Simulation summary

monoclinic ZrO2 (P21/c), Al on Zr's site next to interstitial H, charge -1, spin 1/2, about C1 symmetry, nucleus: Zr with 7 O at 2.08 to 2.41 Å, with the most spin / r2SCAN on HSE06 geometries (remark: hardly checked against measurements for such a metal; this charge is never the stable one; much of the isotropic part may be the PAW potential's error; the isotropic part is numerically unsure by about 3 MHz; the orbital term is left out, and may be large; the isotropic part lacks core polarization; in a test radical the isotropic part was over 25% off the all-electron value) / isotropic ⁹¹Zr hyperfine coupling a: 51.9 MHz